Simulation summary

Compound	Case	Theory	Remark	Result
amorphous oxide of In and Zn in the atomic ratio 1:5	Zn atom (neighbours O at 1.95, 1.98 and 1.99 Å; H at 1.61 Å; nearest metal Zn at 2.82 Å; 1.61 Å from the defect) at interstitial H (charge -1; as H on metal; nearest metals Zn at 1.6 Å, Zn at 1.7 Å, Zn at 2.4 Å, Zn at 2.5 Å and In at 3.1 Å)	LAK ΔSCF on r2SCAN geometries	not checked against measurements; a learned potential made the glass; usually not the lowest form at this charge; without the cell's charged background, about 0.2 eV higher per unit of positive charge	Zn 2p XPS binding energy shift vs. the mean over Zn atoms in the defect-free film -0.11 eV
amorphous InGaZnO4 (cooled at 3 K/ps)	nearest metal to an H on metal at an O vacancy holding one H (charge -1; with two electrons trapped on metals)	HSE06 ΔSCF on r2SCAN geometries	not checked against measurements; a learned potential made the glass; without the cell's charged background, about 0.2 eV higher per unit of positive charge; some sites may ionize in a larger cell; some sites include a lasting rearrangement of the glass; most sites are probably less stable than at charge +1	average Zn 2p binding energy shift for 14 sites occupied by Zn, with respect to the Zn average in the defect-free film 0.02 eV; Zn 2p XPS binding-energy shift from the element's average in the defect-free film (lowest of 14 sites occupied by Zn) -0.49 eV; Zn 2p core-level binding energy shift relative to the Zn average in the defect-free film (maximum over 14 sites where the atom is Zn) 0.24 eV; average Zn 2p BE shift for the 11 sites with 3 O and 1 H nearest neighbors (vs. the Zn mean in the defect-free film) 0.08 eV; average Zn 2p BE shift for the 3 sites with 4 O and 1 H nearest neighbors (vs. the Zn mean in the defect-free film) -0.20 eV
amorphous oxide of Ga and Zn in the atomic ratio 1:2	Zn atom (with a share of the trapped electrons; neighbours O at 1.97, 2.02 and 2.18 Å; nearest metal Zn at 2.45 Å; 1.6 Å from the defect) at an O vacancy with one H 3.9 Å away (charge -1; as H on metal; the missing O was bonded to 1 Ga and 3 Zn; the metals nearest to the vacant site are Zn at 1.5 Å, Zn at 1.6 Å, Zn at 1.8 Å, Zn at 2.0 Å and Zn at 3.3 Å)	HSE06 ΔSCF on r2SCAN geometries	not checked against measurements; a learned potential made the glass; metals trap two of the electrons, and in HSE06 such forms are almost never as stable as charge +1; without the cell's charged background, about 0.2 eV higher per unit of positive charge	Zn 2p XPS binding energy shift vs. the mean over Zn atoms in the defect-free film 0.18 eV
amorphous multicomponent oxide with In, Ga and Zn cations in a mole ratio of 2:1:3	Zn atom (neighbours O at 1.96, 1.99 and 1.99 Å; H at 1.65 Å; nearest metal Zn at 2.81 Å; 1.65 Å from the defect) at an O vacancy holding two H (charge +2; as one H on metal and a hydroxyl; the missing O was bonded to 1 Ga and 3 Zn; nearest metals Zn at 1.9 Å, Zn at 2.0 Å, Zn at 2.3 Å, Ga at 3.1 Å and Zn at 3.4 Å)	r2SCAN ΔSCF	not checked against measurements; a learned potential made the glass; without the cell's charged background, about 0.2 eV higher per unit of positive charge	Zn 2p XPS binding energy shift vs. the mean over Zn atoms in the defect-free film -0.11 eV